Computed values

According to r2SCAN meta-GGA, marcasite-type ruthenium diarsenide (+1.5% uniaxial strain along [010]) has a strain energy per atom of 4.035 meV per atom and a σ (uniaxial, tension positive) of 5.204 GPa. At the MACE-MPA-0 (machine-learned potential) level, cubic VGe$_{3}$ (Pm$\bar{3}$n) (+2.4% uniaxial strain along [111]) shows a strain energy per atom of 2.588 meV per atom and a σ (uniaxial, tension positive) of 2.392 GPa.